First-principles data

DFT-LDA predicts that non-centrosymmetric orthorhombic Pca21 HfO$_{2}$ with S on 1.56% of the anion positions (stress-free, Hf32O63S cell, uniform polarization reversal with the polar and spacer layers swapping roles) (remark: not checked against measurements) has a switching barrier of 124.4 meV per formula unit, an energy of the reversed state relative to the start, with the dopants left in place of 24.4 meV per formula unit and a spontaneous polarization (half the charge switched along c) of 56.7 μC/cm².
r²SCAN+rVV10 gives the etch step COF2(g) → COF (on 1 Al and 1 O) + F (on 1 Al) (COF2 breaking its C-F bond) on bare (1$\bar{1}$02) surface of α-Al$_{2}$O$_{3}$ (1.22 nm² cell) a zero-point correction to the adsorption energy before reaction of 0.02 eV and a zero-point correction to the reaction energy (from the separated reactants to the product) of 0.04 eV.